compound; symmetry; system; theory; remark; result
6-atom Zn nanocluster on the clean (101̄0) face of wurtzite-type ZnO; -; adsorption only, no surface reaction; r2SCAN+rVV10; "this method missed its lab check; a larger cell may hold a lower, longer shape"; energy of the heaped or upright form less the flat-lying form 0.00 eV
reaction Ti(CH3CH(CH3)O)4* → Ti(CH3CH(CH2)O)(CH3CH(CH3)O)3* + H* on Si/Ti-terminated Ti5Si3(0001); -; -; harmonic transition-state theory on rev-vdW-DF2; "this method missed its lab check on barriers; the program warned about an electronic state"; "log10 of the forward rate constant in s⁻¹ (200 °C) 5.7; log10 of the forward rate constant in s⁻¹ (300 °C) 6.8; log10 of the forward rate constant in s⁻¹ (400 °C) 7.7; log10 of the backward rate constant in s⁻¹ (300 °C, per site at unit coverages) -4.9; log10 of the reaction probability per collision from the gas (300 °C) 0.0"
bare (111)-oriented platinum surface; -; "C atom (in C12H9Co2O6; bonded to 2 C, and to 2 Pt of the surface) of reacted dicobalt hexacarbonyl tert-butylacetylene (split into C12H9Co2O6 (on Pt) and H (on Pt)), coverage = 0.94/nm2"; r2SCAN ΔSCF on r2SCAN+rVV10 geometries; "its lab check passed, but had no case like this; other products may be lower"; core-level C 1s binding energy (from the Fermi level, calibrated to one measured line) 283.88 eV
beta-Ga2O3; C2/m; Mg on Ga's site next to a vacancy of Ga, on the Ga site with 4 O neighbours at a mean 1.84 Å and the Ga site with 6 O neighbours at a mean 2.00 Å, net spin 1 μB at charge +1 and 2 μB at charge 0, in a metastable form at charge +1 and 0; DD-r2SCAN + one-dimensional multiphonon theory with HSE06 coupling; "the same atoms are lower as another defect; may be a broken-symmetry spin state; one charge is never the lowest (negative U); the pair isn't bound at some charges; the carrier's state changes on the way, so the curve is extrapolated; from an extrapolated curve; other routes probably dominate; such values missed their lab check badly, and real capture can be far faster"; direct multiphonon capture cross-section at 300 K (electron capture at charge +1) 3.7e-24 cm²
free-standing (101) slab of tetragonal (P42/nmc) Hf₀.₅Zr₀.₅O₂ with 5 cation layers; -; hkl relative to a 3.6 Å × 3.6 Å × 5.2 Å cell, alternating Hf and Zr cation planes, each surface covered with 3 NH₃ per 45 Å² cell; r2SCAN+rVV10; "not checked against measurements; it may have no barrier to the lower form; sensitive to the arrangement of H; only metastable; the k-mesh can miss a band edge"; "ionisation energy (face with the higher vacuum level) 4.41 eV; electron affinity (face with the higher vacuum level) 0.69 eV"
Si; Fd3̄m, No. 227; gallium interstitial at the extrinsic Frank partial, Burgers vector 1/3⟨111⟩, line along ⟨110⟩, fault plane (111), core structure: 5/7 ring, with every atom fourfold, one defect per 15.4 Å of line; r²SCAN; -; "distance from Ga to its nearest atom (in the bulk, charge +1) 2.48 Å; Löwdin charge of Ga (in the bulk, charge +1) -0.04 e"
initially bare Nb(110), after adsorbing 1.1 N per nm²; -; reaction NH3(g) → N(surface) + 3/2 H2(g), 0.92 nm² cell; RPBE//r2SCAN+rVV10; r2SCAN+rVV10 missed its lab check; mean reaction energy (from zero up to this coverage) -1.53 eV
polar orthorhombic (Pca21) ZrO₂ with Y on 6.25% of the cation sites and H on 3.12% of the anion sites; -; zero pressure, single Zr₃₀Y₂O₆₂H₂ SQS realization, uniform (no nucleation or domain walls) switching through the tetragonal phase; r²SCAN; not checked against measurements; "switching barrier 40.2 meV per formula unit; energy of the reversed state relative to the start, with the dopants left in place 16.9 meV per formula unit; spontaneous polarization (half the charge switched along c) 47.3 μC/cm²"
gaseous Ir(CO)4; -; name: tetracarbonyliridium; binary-encounter-Bethe (BEB) theory on G0W0 levels//ωB97X-D3(BJ); not checked against measurements; "total electron-impact ionization cross section at 50 eV 16.3 Å²; total electron-impact ionization cross section at 70 eV 17.8 Å²; total electron-impact ionization cross section at 100 eV 17.9 Å²; total electron-impact ionization cross section at 200 eV 15.1 Å²; total electron-impact ionization cross section at 500 eV 9.30 Å²; total electron-impact ionization cross section at 1000 eV 5.76 Å²"
a-HfOF₂; -; reaction Hf* + 4 F* + 4 HNMe2(g) → Hf vacancy + Hf(NMe2)4(g) + 4 HF(g) at a top Hf atom (originally bonded to 6 F), cell area 1.39 nm²; r2SCAN+rVV10; "this method missed its lab check on which materials etch; one site of one small amorphous model"; overall reaction energy per atom removed 7.73 eV
bare amorphous Al2O3; -; one impact of a neutral 15 eV Ar atom, incident along the normal, aimed at a point 0.1 Å from the highest atom, which is O, on a line that passes 0.10 Å from O at the top and 1.49 Å from Al 0.5 Å below the top, slab at 0 K; r2SCAN+rVV10 on r2SCAN geometries; "not checked against measurements; one trajectory, not a mean; a learned potential made the glass"; lasting energy change (of the relaxed slab and whatever left it, at rest, over the untouched slab and the free projectile) 1.82 eV
the gas-phase silylation Mo((CH3)3CN)2Cl2 + Si2H6 → Mo((CH3)3CN)2(SiH3)Cl + SiH3Cl; -; -; ωB97X-D3(BJ); -; "reaction entropy at 298 K and 1 bar 4.8 J/(mol K); zero-point contribution to the reaction enthalpy 2.6 kJ/mol"
gas-phase dissociation Sn(hmds)(OH) → Sn(hmds) + OH; -; hmds: bis(trimethylsilyl)amido; B2GP-PLYP-D3(BJ)//ωB97X-D3(BJ); not checked against measurements; bond dissociation energy at 0 K 4.00 eV
gas-phase protolysis SiH(N(CH3)2)3 + HI → SiHI(N(CH3)2)2 + HN(CH3)2; -; -; transition-state theory with Eckart tunneling on PBE0-D3(BJ)//ωB97X-D3(BJ); "the same calculation in ωB97M-V missed its lab check on rates; overstated, as the saddle lies below the reactants"; "log10 of the rate constant in cm³ molecule⁻¹ s⁻¹ (100 °C, high-pressure limit) -11.5; log10 of the rate constant in cm³ molecule⁻¹ s⁻¹ (200 °C, high-pressure limit) -12.1; log10 of the rate constant in cm³ molecule⁻¹ s⁻¹ (300 °C, high-pressure limit) -12.5; log10 of the rate constant in cm³ molecule⁻¹ s⁻¹ (400 °C, high-pressure limit) -12.7"
a single Ni adatom at an A step (with a square microfacet) of Au(111); -; -; transition-state theory on RPBE with r2SCAN+rVV10's prefactor; the same calculation in r2SCAN+rVV10 missed its lab check on barriers; "rate per path of hopping on the terrace (25 °C) 3.1e+09 s⁻¹; rate per path of hopping on the terrace (100 °C) 1.1e+10 s⁻¹; rate per path of hopping on the terrace (250 °C) 4.7e+10 s⁻¹"
P21/c monoclinic phase of ZrO₂ with Ho dopants at 18.8% of cation sites and charge-neutralizing O vacancies at 4.69% of sites; -; zero external stress, random alloy modelled by one Zr₂₆Ho₆O₆₁ SQS; r2SCAN+rVV10; -; "effective coordination number of Ho 6.6; mean bond length of Ho 2.280 Å; effective coordination number of Zr 6.4; mean bond length of Zr 2.131 Å; effective coordination number of O 3.3; mean bond length of O 2.151 Å"
Sc at the Σ19 (116)[11̄0] STGB in bcc Mo; -; solute concentration at the boundary of 1 atom/0.61 nm²; GGA-PBEsol; only its sign in r2SCAN was checked against measurements; Rice-Wang change in the work of separation per solute atom (negative if embrittling) (solute left where the cleavage finds it) 0.44 eV
the reaction H2O2* → 2 OH* on Rh(111) precovered with 1.9 (Cp) per nm²; -; 1.57 nm² cell; RPBE//rev-vdW-DF2; not checked against measurements; reaction energy (each species adsorbed separately) -2.43 eV
amorphous In-Ga-Zn oxide (In:Ga:Zn = 2:1:2); -; "In atom (bonded to 4 O; to 6 O without the defect; 2.84 Å from the defect) at an O vacancy holding one H (charge -1; as H on metal; the missing O was bonded to 2 In and 1 Ga; nearest metals Ga at 1.6 Å, In at 1.6 Å, In at 2.8 Å, Ga at 3.2 Å and Zn at 3.5 Å)"; HSE06 on r2SCAN geometries; "such values missed their lab check, which had only other elements; a learned potential made the glass; it may ionize in a larger cell; metals trap two of the electrons, and in HSE06 such forms are almost never as stable as charge +1"; quadrupole coupling C_Q of ¹¹⁵In 325 MHz
cubic Sc₂O₃; -; Sc-site Ca, at the 8a Wyckoff position with 6 O nearest neighbours, average distance 2.12 Å; r2SCAN with HSE06 band edges + a polaron self-interaction correction; "a charge may not be stable; the host's gap may be too narrow; the carriers probably lie mostly on the host's atoms; this method missed its lab check"; "transition level above valence band (0/-1) 0.89 eV; transition level below conduction band (0/-1) 4.81 eV"
IrAl thermal ALD on Al/Ir-terminated IrAl(110) using Ir(CH₂CHCH₂)(CO)₃ followed by Al(CH₃CH(CH₂)CH₃)3; -; doses: 10 Pa for 2 s then 100 Pa for 10 s, with 5 s purges; a mean-field microkinetic model on rev-vdW-DF2 (worse than guessing on published processes); "this model missed its lab check; growth from the precursor alone may be false; the model has no sink for the precursor's carbon, so any that stays limits growth; growth, off the film's composition, with solid C favoured; the co-reactant alone keeps depositing its own metal"; net Al growth per cycle (400 °C) 12 atoms/nm²
rhombohedral BaTiO₃; -; Ti-site K, chemical potentials referenced to the elemental phases; r2SCAN with HSE06 band edges; not checked against measurements; "formation energy with Fermi level in mid gap 9.00 eV; most stable charge with Fermi level in mid gap -3 e"
amorphous indium zinc oxide with an atomic In:Zn ratio of 2:1; -; "In atom (with a share of the trapped electrons; neighbours O at 2.11, 2.22, 2.35 and 2.47 Å; nearest metal In at 2.85 Å; 1.99 Å from the defect) at an O vacancy holding one H (charge -1; as H on metal; the missing O was bonded to 3 In; nearest metals In at 1.9 Å, In at 2.0 Å, In at 2.7 Å, Zn at 3.0 Å and Zn at 3.1 Å)"; LAK ΔSCF on r2SCAN geometries; "not checked against measurements; a learned potential made the glass; it may ionize in a larger cell; metals trap two of the electrons, and in HSE06 such forms are almost never as stable as charge +1; without the cell's charged background, about 0.2 eV higher per unit of positive charge"; core-level In 3d binding-energy shift (relative to its element's mean in the defect-free film) -0.07 eV
bond cleavage in HCOOH* yielding COOH* and H* on the (111) facet of Ir after preadsorption of 1.9 C5H4Et per nm²; -; A = 1.61 nm²; harmonic transition-state theory on optB88-vdW//rev-vdW-DF2; "the same calculation in rev-vdW-DF2 missed its lab check on clean surfaces' barriers; any barrier to entering the layer is left out"; log10 of the reaction probability per collision from the gas (300 °C, if the layer doesn't block it) -3.4